First-principles data

With DD-PBE0 on HSE06 geometries, we obtain for the (B_N + O_N) complex in h-boron nitride (at the measured lattice, charge 0, spin 1/2, about C1 symmetry, nucleus: B with 1 N at 1.42 Å, 1 O at 1.53 Å and 1 B at 1.55 Å, 1.55 Å from the atom with the most spin) an a_iso(¹¹B) of -9.71 MHz, a ¹¹B anisotropic hyperfine constant b (A∥ = a + 2b) of 9.91 MHz, a boron-11 quadrupole coupling constant (QCC) of -4.62 MHz and a net unpaired spin inside the atomic Voronoi polyhedron of 0.157 electrons.